Calculated properties

compound	symmetry	case	functional	calculated direct band gap [eV]
Cs₄SnS₄	P4̄3m	+1.5% uniaxial strain along [110]	HSE06@PBE	3.183